Within HSE06, Cu1 P1 S3 (C2/m) is found to have an average distance between P and its 4 nearest neighbours of 2.052 angstrom.
Within HSE06, Al4 As1 In2 P1 Sb4 (Cm) is found to have an average distance between P and its 4 nearest neighbours of 2.544 angstrom and an average distance between As and its 4 nearest neighbours of 2.611 angstrom.
As3 In10 N2 P1 Sb4 (Pm) was studied in PBEsol, where its average distance between P and its 4 nearest neighbours equals 2.562 angstrom and its average distance between As and its 4 nearest neighbours equals 2.626 angstrom.
Ga6 In1 N3 P1 Sb3 (Cm) was studied in r²SCAN, where its average distance between P and its 4 nearest neighbours equals 2.409 angstrom and its average distance between N and its 4 nearest neighbours equals 2.057 angstrom.
Within HSE06, GaAlBAs2P (C2) is found to have an average distance between P and its 4 nearest neighbours of 2.214 angstrom and an average distance between As and its 4 nearest neighbours of 2.351 angstrom.
Al8 As7 Cd2 P1 S2 (Pm) was studied in r²SCAN, where its average distance between P and its 4 nearest neighbours equals 2.405 angstrom and its average distance between As and its 4 nearest neighbours equals 2.465 angstrom.
Within r²SCAN, Ag2 As1 In4 P1 Te4 (C222) is found to have an average distance between P and its 4 nearest neighbours of 2.599 angstrom.
Within r²SCAN, As5 Ga4 In6 P3 Sb2 (Cm) is found to have an average distance between P and its 4 nearest neighbours of 2.497 angstrom and an average distance between As and its 4 nearest neighbours of 2.581 angstrom.
Ga1 In6 P3 Sb4 (Cm) was studied in r²SCAN, where its average distance between P and its 4 nearest neighbours equals 2.573 angstrom.
As3 Cu2 Ga6 P1 Te4 (Fmm2) was studied in HSE06, where its average distance between P and its 4 nearest neighbours equals 2.411 angstrom.
CsVP2S7 (C2) was studied in HSE06, where its average distance between P and its 4 nearest neighbours equals 2.040 angstrom.
As1 Be8 P5 Rb2 (P2/m) was studied in PBEsol, where its average distance between P and its 4 nearest neighbours equals 2.184 angstrom and its average distance between As and its 4 nearest neighbours equals 2.347 angstrom.
Within HSE06, As1 Li6 P1 S2 Se6 (Cm) is found to have an average distance between P and its 4 nearest neighbours of 2.167 angstrom and an average distance between As and its 4 nearest neighbours of 2.283 angstrom.
As1 Cd1 P1 Sn1 (I2₁2₁2₁) was studied in r²SCAN, where its average distance between P and its 4 nearest neighbours equals 2.551 angstrom.
As1 Cd2 P3 Si2 (C2) was studied in r²SCAN, where its average distance between P and its 4 nearest neighbours equals 2.416 angstrom and its average distance between As and its 4 nearest neighbours equals 2.494 angstrom.
As2 P1 Sb1 Sn2 Zn2 (P1) was studied in r²SCAN, where its average distance between P and its 4 nearest neighbours equals 2.455 angstrom.